{"formula": "TiIn2ZnO6", "sg": "R3", "xc": "DFT-r2SCAN", "stiffness matrix element C11 [GPa]": 269, "stiffness matrix element C12 [GPa]": 128, "stiffness matrix element C13 [GPa]": 62.5, "stiffness matrix element C33 [GPa]": 168, "stiffness matrix element C44 [GPa]": 45.4, "stiffness matrix element C14 [GPa]": 21.5}
{"formula": "GdCo12B6", "sg": "R-3m", "xc": "DFT-r2SCAN", "stiffness matrix element C11 [GPa]": 369, "stiffness matrix element C12 [GPa]": 156, "stiffness matrix element C13 [GPa]": 127, "stiffness matrix element C33 [GPa]": 399, "stiffness matrix element C44 [GPa]": 130, "stiffness matrix element C14 [GPa]": -21.2}
{"formula": "FeOCl", "sg": "Pmmn", "xc": "r²SCAN+U+rVV10", "stiffness matrix element C44 [GPa]": 13.3, "stiffness matrix element C55 [GPa]": 15.6, "stiffness matrix element C66 [GPa]": 58.1}
{"formula": "CrThO4(IO3)2", "sg": "P212121", "xc": "DFT-r2SCAN", "stiffness matrix element C11 [GPa]": 33.0, "stiffness matrix element C12 [GPa]": 38.0, "stiffness matrix element C13 [GPa]": 26.5, "stiffness matrix element C22 [GPa]": 93.4, "stiffness matrix element C23 [GPa]": 45.9, "stiffness matrix element C33 [GPa]": 76.0}
{"formula": "InNi9Sb2", "sg": "P4/mmm", "xc": "DFT-r2SCAN", "stiffness matrix element C11 [GPa]": 279, "stiffness matrix element C12 [GPa]": 136, "stiffness matrix element C13 [GPa]": 140, "stiffness matrix element C33 [GPa]": 272, "stiffness matrix element C44 [GPa]": 99.1, "stiffness matrix element C66 [GPa]": 93.9}
{"formula": "Au3Cu2Ba", "sg": "P6/mmm", "xc": "DFT-r2SCAN", "stiffness matrix element C11 [GPa]": 98.1, "stiffness matrix element C12 [GPa]": 75.7, "stiffness matrix element C13 [GPa]": 83.5, "stiffness matrix element C33 [GPa]": 151, "stiffness matrix element C44 [GPa]": 34.9}
{"formula": "InBiS2", "sg": "P21/m", "xc": "r²SCAN+rVV10", "stiffness matrix element C44 [GPa]": 3.9, "stiffness matrix element C55 [GPa]": 6.9, "stiffness matrix element C66 [GPa]": 27.7, "stiffness matrix element C15 [GPa]": -4.2, "stiffness matrix element C25 [GPa]": -0.5, "stiffness matrix element C35 [GPa]": -14.8}
{"formula": "K3AuGe4", "sg": "Pmmn", "xc": "DFT-r2SCAN", "stiffness matrix element C11 [GPa]": 34.3, "stiffness matrix element C12 [GPa]": 13.5, "stiffness matrix element C13 [GPa]": 8.2, "stiffness matrix element C22 [GPa]": 27.7, "stiffness matrix element C23 [GPa]": 9.9, "stiffness matrix element C33 [GPa]": 87.2}